Q: What does Boltzmann equation in PET-MAD, on a structure that the potential relaxed and DFT didn't, with Ra's mass set to 137.3 give for RaSrMgP2 (space group Cmc21) (temperature: 300, mass of: Ra, mass: 137.3)?
A: The MLIP-BTE ⟨κl⟩ at 300 K with one element assigned a different mass is 1.93 W m⁻¹ K⁻¹, the largest principal value of the MLIP-BTE lattice thermal conductivity tensor at 300 K after mass substitution on one element is 2.72 W m⁻¹ K⁻¹, the lattice thermal conductivity along the least conductive direction at 300 K (BTE, machine-learned potential, atomic mass of one element changed) is 1.53 W m⁻¹ K⁻¹, the ratio of κph along the most conductive direction to that along the least conductive at 300 K with one element assigned a different mass (Boltzmann transport, ML force field) is 1.78, the directionally averaged lattice thermal conductivity of the isotopically pure crystal at 300 K from the Boltzmann transport equation using a machine-learned interatomic potential, with a modified mass for one element is 1.94 W m⁻¹ K⁻¹ and the mean relative phonon linewidth at 300 K (BTE, machine-learning potential, one element's mass changed) is 2.12 %.

Task: estimate the Boltzmann equation in PET-MAD, on a structure that the potential relaxed and DFT didn't, with Zn's mass set to 24.3 result for ZnS (zinc sulphide) (space group F-43m) (temperature: 300, mass of: Zn, mass: 24.3).
Answer: MLIP-BTE ⟨κl⟩ at 300 K with one element assigned a different mass 45.99 W m⁻¹ K⁻¹, largest principal value of the MLIP-BTE lattice thermal conductivity tensor at 300 K after mass substitution on one element 45.99 W m⁻¹ K⁻¹, lattice thermal conductivity along the least conductive direction at 300 K (BTE, machine-learned potential, atomic mass of one element changed) 45.99 W m⁻¹ K⁻¹, ratio of κph along the most conductive direction to that along the least conductive at 300 K with one element assigned a different mass (Boltzmann transport, ML force field) 1.00, directionally averaged lattice thermal conductivity of the isotopically pure crystal at 300 K from the Boltzmann transport equation using a machine-learned interatomic potential, with a modified mass for one element 48.81 W m⁻¹ K⁻¹ and mean relative phonon linewidth at 300 K (BTE, machine-learning potential, one element's mass changed) 0.70 %

Q: What does Boltzmann equation in PET-MAD, on a structure that the potential relaxed and DFT didn't, with Mg's mass set to 112.4 give for MgP4 (magnesium tetraphosphide) (space group P21/c) (temperature: 300, mass of: Mg, mass: 112.4)?
A: The MLIP-BTE ⟨κl⟩ at 300 K with one element assigned a different mass is 4.51 W m⁻¹ K⁻¹, the largest principal value of the MLIP-BTE lattice thermal conductivity tensor at 300 K after mass substitution on one element is 4.92 W m⁻¹ K⁻¹, the lattice thermal conductivity along the least conductive direction at 300 K (BTE, machine-learned potential, atomic mass of one element changed) is 3.83 W m⁻¹ K⁻¹, the ratio of κph along the most conductive direction to that along the least conductive at 300 K with one element assigned a different mass (Boltzmann transport, ML force field) is 1.29, the directionally averaged lattice thermal conductivity of the isotopically pure crystal at 300 K from the Boltzmann transport equation using a machine-learned interatomic potential, with a modified mass for one element is 4.64 W m⁻¹ K⁻¹ and the mean relative phonon linewidth at 300 K (BTE, machine-learning potential, one element's mass changed) is 1.33 %.

Q: What does Boltzmann equation in PET-MAD, on a structure that the potential relaxed and DFT didn't, with Zn's mass set to 127.6 give for ZnTeO4 (space group P2/c) (temperature: 300, grain: 20, mass of: Zn, mass: 127.6)?
A: The MLIP-BTE ⟨κl⟩ at 300 K with one element assigned a different mass is 5.31 W m⁻¹ K⁻¹, the largest principal value of the MLIP-BTE lattice thermal conductivity tensor at 300 K after mass substitution on one element is 6.94 W m⁻¹ K⁻¹, the lattice thermal conductivity along the least conductive direction at 300 K (BTE, machine-learned potential, atomic mass of one element changed) is 4.31 W m⁻¹ K⁻¹, the ratio of κph along the most conductive direction to that along the least conductive at 300 K with one element assigned a different mass (Boltzmann transport, ML force field) is 1.61, the directionally averaged lattice thermal conductivity of the isotopically pure crystal at 300 K from the Boltzmann transport equation using a machine-learned interatomic potential, with a modified mass for one element is 5.43 W m⁻¹ K⁻¹ and the mean relative phonon linewidth at 300 K (BTE, machine-learning potential, one element's mass changed) is 1.58 %.

Q: What does Boltzmann equation in PET-MAD, on a structure that the potential relaxed and DFT didn't, with Zn's mass set to 24.3 give for Zn2PN3 (space group Cmc21) (temperature: 300, mass of: Zn, mass: 24.3)?
A: The MLIP-BTE ⟨κl⟩ at 300 K with one element assigned a different mass is 42.71 W m⁻¹ K⁻¹, the largest principal value of the MLIP-BTE lattice thermal conductivity tensor at 300 K after mass substitution on one element is 47.19 W m⁻¹ K⁻¹, the lattice thermal conductivity along the least conductive direction at 300 K (BTE, machine-learned potential, atomic mass of one element changed) is 39.04 W m⁻¹ K⁻¹, the ratio of κph along the most conductive direction to that along the least conductive at 300 K with one element assigned a different mass (Boltzmann transport, ML force field) is 1.21, the directionally averaged lattice thermal conductivity of the isotopically pure crystal at 300 K from the Boltzmann transport equation using a machine-learned interatomic potential, with a modified mass for one element is 43.70 W m⁻¹ K⁻¹ and the mean relative phonon linewidth at 300 K (BTE, machine-learning potential, one element's mass changed) is 0.77 %.

Q: What does Boltzmann equation in PET-MAD, on a structure that the potential relaxed and DFT didn't, with S's mass set to 244 give for La2O2S (lanthanum oxysulfide) (space group P-3m1) (temperature: 300, mass of: S, mass: 244.0)?
A: The MLIP-BTE ⟨κl⟩ at 300 K with one element assigned a different mass is 6.12 W m⁻¹ K⁻¹, the largest principal value of the MLIP-BTE lattice thermal conductivity tensor at 300 K after mass substitution on one element is 6.43 W m⁻¹ K⁻¹, the lattice thermal conductivity along the least conductive direction at 300 K (BTE, machine-learned potential, atomic mass of one element changed) is 5.50 W m⁻¹ K⁻¹, the ratio of κph along the most conductive direction to that along the least conductive at 300 K with one element assigned a different mass (Boltzmann transport, ML force field) is 1.17, the directionally averaged lattice thermal conductivity of the isotopically pure crystal at 300 K from the Boltzmann transport equation using a machine-learned interatomic potential, with a modified mass for one element is 6.22 W m⁻¹ K⁻¹ and the mean relative phonon linewidth at 300 K (BTE, machine-learning potential, one element's mass changed) is 1.86 %.

Task: estimate the Boltzmann equation in PET-MAD, on a structure that the potential relaxed and DFT didn't, with Se's mass set to 32.1 result for Mg5SeS4 (space group I4/mmm) (temperature: 300, mass of: Se, mass: 32.1).
Answer: MLIP-BTE ⟨κl⟩ at 300 K with one element assigned a different mass 8.74 W m⁻¹ K⁻¹, largest principal value of the MLIP-BTE lattice thermal conductivity tensor at 300 K after mass substitution on one element 9.16 W m⁻¹ K⁻¹, lattice thermal conductivity along the least conductive direction at 300 K (BTE, machine-learned potential, atomic mass of one element changed) 7.90 W m⁻¹ K⁻¹, ratio of κph along the most conductive direction to that along the least conductive at 300 K with one element assigned a different mass (Boltzmann transport, ML force field) 1.16, directionally averaged lattice thermal conductivity of the isotopically pure crystal at 300 K from the Boltzmann transport equation using a machine-learned interatomic potential, with a modified mass for one element 8.96 W m⁻¹ K⁻¹ and mean relative phonon linewidth at 300 K (BTE, machine-learning potential, one element's mass changed) 2.22 %

Task: estimate the Boltzmann equation in PET-OMat, on a structure that the potential relaxed and DFT didn't, with Mg's mass set to 54.9 result for Mg3As2O8 (space group I-4) (temperature: 300, mass of: Mg, mass: 54.9).
Answer: MLIP-BTE ⟨κl⟩ at 300 K with one element assigned a different mass 2.71 W m⁻¹ K⁻¹, largest principal value of the MLIP-BTE lattice thermal conductivity tensor at 300 K after mass substitution on one element 3.11 W m⁻¹ K⁻¹, lattice thermal conductivity along the least conductive direction at 300 K (BTE, machine-learned potential, atomic mass of one element changed) 1.91 W m⁻¹ K⁻¹, ratio of κph along the most conductive direction to that along the least conductive at 300 K with one element assigned a different mass (Boltzmann transport, ML force field) 1.63, directionally averaged lattice thermal conductivity of the isotopically pure crystal at 300 K from the Boltzmann transport equation using a machine-learned interatomic potential, with a modified mass for one element 2.72 W m⁻¹ K⁻¹ and mean relative phonon linewidth at 300 K (BTE, machine-learning potential, one element's mass changed) 2.49 %

Q: What does Boltzmann equation in PET-MAD, on a structure that the potential relaxed and DFT didn't, with K's mass set to 137.3 give for K2BaTa2O7 (space group I4/mmm) (temperature: 300, mass of: K, mass: 137.3)?
A: The MLIP-BTE ⟨κl⟩ at 300 K with one element assigned a different mass is 4.11 W m⁻¹ K⁻¹, the largest principal value of the MLIP-BTE lattice thermal conductivity tensor at 300 K after mass substitution on one element is 5.59 W m⁻¹ K⁻¹, the lattice thermal conductivity along the least conductive direction at 300 K (BTE, machine-learned potential, atomic mass of one element changed) is 1.14 W m⁻¹ K⁻¹, the ratio of κph along the most conductive direction to that along the least conductive at 300 K with one element assigned a different mass (Boltzmann transport, ML force field) is 4.88, the directionally averaged lattice thermal conductivity of the isotopically pure crystal at 300 K from the Boltzmann transport equation using a machine-learned interatomic potential, with a modified mass for one element is 4.12 W m⁻¹ K⁻¹ and the mean relative phonon linewidth at 300 K (BTE, machine-learning potential, one element's mass changed) is 2.43 %.

Task: estimate the Boltzmann equation in PET-OMat, on a structure that the potential relaxed and DFT didn't, with Ga's mass set to 52 result for GaVO4 (space group Cmcm) (temperature: 300, mass of: Ga, mass: 52.0).
Answer: MLIP-BTE ⟨κl⟩ at 300 K with one element assigned a different mass 10.06 W m⁻¹ K⁻¹, largest principal value of the MLIP-BTE lattice thermal conductivity tensor at 300 K after mass substitution on one element 12.27 W m⁻¹ K⁻¹, lattice thermal conductivity along the least conductive direction at 300 K (BTE, machine-learned potential, atomic mass of one element changed) 8.37 W m⁻¹ K⁻¹, ratio of κph along the most conductive direction to that along the least conductive at 300 K with one element assigned a different mass (Boltzmann transport, ML force field) 1.47, directionally averaged lattice thermal conductivity of the isotopically pure crystal at 300 K from the Boltzmann transport equation using a machine-learned interatomic potential, with a modified mass for one element 10.10 W m⁻¹ K⁻¹ and mean relative phonon linewidth at 300 K (BTE, machine-learning potential, one element's mass changed) 1.80 %

Task: estimate the Boltzmann equation in PET-MAD, on a structure that the potential relaxed and DFT didn't, with In's mass set to 96 result for MgIn2O4 (space group Imma) (temperature: 300, mass of: In, mass: 96.0).
Answer: MLIP-BTE ⟨κl⟩ at 300 K with one element assigned a different mass 19.00 W m⁻¹ K⁻¹, largest principal value of the MLIP-BTE lattice thermal conductivity tensor at 300 K after mass substitution on one element 21.61 W m⁻¹ K⁻¹, lattice thermal conductivity along the least conductive direction at 300 K (BTE, machine-learned potential, atomic mass of one element changed) 16.89 W m⁻¹ K⁻¹, ratio of κph along the most conductive direction to that along the least conductive at 300 K with one element assigned a different mass (Boltzmann transport, ML force field) 1.28, directionally averaged lattice thermal conductivity of the isotopically pure crystal at 300 K from the Boltzmann transport equation using a machine-learned interatomic potential, with a modified mass for one element 19.11 W m⁻¹ K⁻¹ and mean relative phonon linewidth at 300 K (BTE, machine-learning potential, one element's mass changed) 1.23 %

Task: estimate the Boltzmann equation in PET-MAD, on a structure that the potential relaxed and DFT didn't, with La's mass set to 175 result for La2Sn2O7 (lanthanum stannate) (space group Fd-3m) (temperature: 300, grain: 20, mass of: La, mass: 175.0).
Answer: MLIP-BTE ⟨κl⟩ at 300 K with one element assigned a different mass 5.56 W m⁻¹ K⁻¹, largest principal value of the MLIP-BTE lattice thermal conductivity tensor at 300 K after mass substitution on one element 5.56 W m⁻¹ K⁻¹, lattice thermal conductivity along the least conductive direction at 300 K (BTE, machine-learned potential, atomic mass of one element changed) 5.56 W m⁻¹ K⁻¹, ratio of κph along the most conductive direction to that along the least conductive at 300 K with one element assigned a different mass (Boltzmann transport, ML force field) 1.00, directionally averaged lattice thermal conductivity of the isotopically pure crystal at 300 K from the Boltzmann transport equation using a machine-learned interatomic potential, with a modified mass for one element 5.58 W m⁻¹ K⁻¹ and mean relative phonon linewidth at 300 K (BTE, machine-learning potential, one element's mass changed) 2.01 %

Q: What does Boltzmann equation in PET-MAD, on a structure that the potential relaxed and DFT didn't, with Mg's mass set to 50.9 give for Mg2TiO4 (magnesium orthotitanate) (space group Fd-3m) (temperature: 300, mass of: Mg, mass: 50.9)?
A: The MLIP-BTE ⟨κl⟩ at 300 K with one element assigned a different mass is 21.61 W m⁻¹ K⁻¹, the largest principal value of the MLIP-BTE lattice thermal conductivity tensor at 300 K after mass substitution on one element is 21.61 W m⁻¹ K⁻¹, the lattice thermal conductivity along the least conductive direction at 300 K (BTE, machine-learned potential, atomic mass of one element changed) is 21.61 W m⁻¹ K⁻¹, the ratio of κph along the most conductive direction to that along the least conductive at 300 K with one element assigned a different mass (Boltzmann transport, ML force field) is 1.00, the directionally averaged lattice thermal conductivity of the isotopically pure crystal at 300 K from the Boltzmann transport equation using a machine-learned interatomic potential, with a modified mass for one element is 22.17 W m⁻¹ K⁻¹ and the mean relative phonon linewidth at 300 K (BTE, machine-learning potential, one element's mass changed) is 1.18 %.

Task: estimate the Boltzmann equation in PET-MAD, on a structure that the potential relaxed and DFT didn't, with Ca's mass set to 87.6 result for two-layer pseudowollastonite (calcium metasilicate) (temperature: 300, mass of: Ca, mass: 87.6).
Answer: MLIP-BTE ⟨κl⟩ at 300 K with one element assigned a different mass 1.19 W m⁻¹ K⁻¹, largest principal value of the MLIP-BTE lattice thermal conductivity tensor at 300 K after mass substitution on one element 1.30 W m⁻¹ K⁻¹, lattice thermal conductivity along the least conductive direction at 300 K (BTE, machine-learned potential, atomic mass of one element changed) 1.08 W m⁻¹ K⁻¹, ratio of κph along the most conductive direction to that along the least conductive at 300 K with one element assigned a different mass (Boltzmann transport, ML force field) 1.20, directionally averaged lattice thermal conductivity of the isotopically pure crystal at 300 K from the Boltzmann transport equation using a machine-learned interatomic potential, with a modified mass for one element 1.19 W m⁻¹ K⁻¹ and mean relative phonon linewidth at 300 K (BTE, machine-learning potential, one element's mass changed) 6.75 %

Task: estimate the Boltzmann equation in PET-MAD, on a structure that the potential relaxed and DFT didn't, with Mg's mass set to 112.4 result for MgGeAs2 (magnesium germanium arsenide) (space group I-42d) (temperature: 300, mass of: Mg, mass: 112.4).
Answer: MLIP-BTE ⟨κl⟩ at 300 K with one element assigned a different mass 10.43 W m⁻¹ K⁻¹, largest principal value of the MLIP-BTE lattice thermal conductivity tensor at 300 K after mass substitution on one element 10.57 W m⁻¹ K⁻¹, lattice thermal conductivity along the least conductive direction at 300 K (BTE, machine-learned potential, atomic mass of one element changed) 10.14 W m⁻¹ K⁻¹, ratio of κph along the most conductive direction to that along the least conductive at 300 K with one element assigned a different mass (Boltzmann transport, ML force field) 1.04, directionally averaged lattice thermal conductivity of the isotopically pure crystal at 300 K from the Boltzmann transport equation using a machine-learned interatomic potential, with a modified mass for one element 10.83 W m⁻¹ K⁻¹ and mean relative phonon linewidth at 300 K (BTE, machine-learning potential, one element's mass changed) 0.80 %

Task: estimate the Boltzmann equation in PET-OMat, on a structure that the potential relaxed and DFT didn't, with Ag's mass set to 197 result for the silver gadolinium telluride AgGdTe2 (space group P-421m) (temperature: 300, mass of: Ag, mass: 197.0).
Answer: MLIP-BTE ⟨κl⟩ at 300 K with one element assigned a different mass 0.67 W m⁻¹ K⁻¹, largest principal value of the MLIP-BTE lattice thermal conductivity tensor at 300 K after mass substitution on one element 0.68 W m⁻¹ K⁻¹, lattice thermal conductivity along the least conductive direction at 300 K (BTE, machine-learned potential, atomic mass of one element changed) 0.65 W m⁻¹ K⁻¹, ratio of κph along the most conductive direction to that along the least conductive at 300 K with one element assigned a different mass (Boltzmann transport, ML force field) 1.04, directionally averaged lattice thermal conductivity of the isotopically pure crystal at 300 K from the Boltzmann transport equation using a machine-learned interatomic potential, with a modified mass for one element 0.67 W m⁻¹ K⁻¹ and mean relative phonon linewidth at 300 K (BTE, machine-learning potential, one element's mass changed) 6.54 %